DFT results

According to r²SCAN, Ti3MoIr in Cmcm has a log moment slope with log volume of 1.67 and a hydrostatic bulk modulus of 177 GPa.

According to r²SCAN, Mg2HfIn in P4/mmm has a plasma frequency of 4.40 eV, a rms Fermi velocity of 6.24 ×10⁵ m/s, a resistivity times mean free path of 17.3 ×10⁻¹⁶ Ω m², a lowest plasma frequency of 4.33 eV, a highest plasma frequency of 4.43 eV and a resistivity times mean free path along best axis of 16.8 ×10⁻¹⁶ Ω m².